Within DFT (r2SCAN), the (11-20) surface of wurtsalt ZnZrN2 (P3m1) (ending in ZnZrN2 over ZnZrN2, from the bulk band edges) is found to have an electron affinity (EA) of 1.78 eV.
Within DFT (r2SCAN), the (010) surface of Sr2La2MgRuO8 (P-1) (ending in half a plane of O over SrLa, O, O, MgRuO2, O, O, SrLa, 2 O, SrLa, O, O, MgRuO2, O, O, SrLa, 2 O and SrLa) is found to have a mean of the two principal surface stresses (tension positive) of -0.1 N/m.